| compound | system | functional | remark | result |
|---|---|---|---|---|
| clean NiAl(110) | MoCl5 adsorbed on a full inhibitor layer of butanethiol (bound by BuSH → C4H9S* + ½ H2; 6.5 per nm²), 0.92 nm² cell | r2SCAN+rVV10 | the adsorbed precursor is ionized, so this holds only at about one per cell | shortest distance from the molecule's Mo to an inhibitor's H 2.85 Å; net Bader charge of the adsorbed molecule -0.50 e |
| bare W(110) | MoO2Cl2 adsorbed on a full inhibitor layer of butanethiol (bound by BuSH → C4H9S* + ½ H2; 6.1 per nm²), less one molecule per cell,, 1.48 nm² cell | r2SCAN+rVV10 | it binds more strongly between the inhibitors; the adsorbed precursor is ionized, so this holds only at about one per cell; the reference layer relaxed to a lower form | shortest distance from the molecule's Mo to an inhibitor's H 2.89 Å; height of the precursor's Mo above the undisturbed layer's top heavy atom 0.7 Å; net Bader charge of the adsorbed molecule -0.58 e |
| amorphous Al2O3 with 7.2 OH per nm² | MoCl5 adsorbed on a full inhibitor layer of octylphosphonic acid (bound by OctPO3H2 → OctPO3H2*; 4.5 per nm²), 1.11 nm² cell | r2SCAN+rVV10 | one patch of a glass that a learned potential made; the reference layer relaxed to a lower form; the slab has a lower form | shortest distance from the molecule's Mo to an inhibitor's H 2.92 Å; height of the precursor's Mo above the undisturbed layer's top heavy atom 0.5 Å; net Bader charge of the adsorbed molecule -0.01 e |
| hydroxylated m-HfO2(-111) (2.3 terminal OH/nm², 2.3 bridging OH/nm²) | MoO2Cl2 adsorbed on a full inhibitor layer of (dimethylamino)trimethylsilane (bound by SiMe3(NMe2) + H* → SiC3H9* + C2H7N; 3.1 per nm²), 1.31 nm² cell | r2SCAN+rVV10 | - | shortest distance from the molecule's Mo to an inhibitor's H 3.11 Å; height of the precursor's Mo above the undisturbed layer's top heavy atom 1.5 Å; net Bader charge of the adsorbed molecule -0.01 e |
| bare (110) face of molybdenum | MoO2Cl2 adsorbed on a full inhibitor layer of octylphosphonic acid (bound by OctPO3H2 → PC8H18O3* + ½ H2; 5.9 per nm²), 1.54 nm² cell | r2SCAN+rVV10 | - | shortest distance from the molecule's Mo to an inhibitor's H 3.05 Å; height of the precursor's Mo above the undisturbed layer's top heavy atom 3.0 Å; net Bader charge of the adsorbed molecule -0.29 e |